Simulation summary

Crystal & System & Functional & Remark & Annealed-surface reaction energy, separated reactants to adsorbed products [eV] \\
\hline
Ru(0001), with a quarter layer of O in hcp hollows (2×2) & reaction Ru(EtCp)2 → Ru(EtCp)* + EtCp* (Ru(EtCp)2 = bis(ethylcyclopentadienyl)ruthenium), 1.01 nm² cell & optB88-vdW//r2SCAN+rVV10 & not checked against measurements & -1.08 \\